Computed values

We ran LDA on Nb₂SrPbO₆ (P4/mmm) (remark: doubtful: it includes the strain energy of another functional's geometry) and found that its formation energy is -2.73 eV per atom.
We ran MACE-MPA-0 (machine-learned potential) on an isolated sheet of WTaTe₄ and found that its formation energy is -0.22 eV per atom.
We ran LDA on rocksalt germanium monosulfide (Fm3̄m) and found that its formation energy is -0.36 eV per atom. Measurements on GeS (Pnma) find a formation enthalpy of -17 kcal/mol (298 K).
When ordered In₀.₇₅Ga₀.₂₅S (I422) is calculated with PBEsol, the formation energy is -0.40 eV per atom.
When MoVNb₂Ta₂N₆ (P6̄) is calculated with PBEsol, the formation energy is -1.14 eV per atom.
When Al₅Co₃Nd₂ (Ibam) is calculated with PBE, the formation energy is -0.42 eV per atom.
When Fe3Co4 (R-3m) is calculated with optB88-vdW (remark: doubtful: it includes the strain energy of another functional's geometry), the formation energy is 0.18 eV per atom.
When Ca₂Si₂AsP₂Cl₃ (Cm) is calculated with LDA (remark: doubtful: it includes the strain energy of another functional's geometry), the formation energy is -0.91 eV per atom.
When ordered ZnIn₀.₅Al₁.₅O₄ (R3̄m) is calculated with PBEsol, the formation energy is -2.38 eV per atom.
We ran SevenNet-l3i5+D3(BJ) (machine-learned potential) on LuTaO4 (P-4m2) and found that its formation energy is -3.17 eV per atom.
We ran PBEsol on Ga₂Al₂Fe₇ (P6̄m2) (remark: doubtful: it includes the strain energy of another functional's geometry) and found that its formation energy is -0.05 eV per atom.
When CdCoO2 (P-4m2) is calculated with PBEsol (remark: not the ground state), the formation energy is -0.78 eV per atom.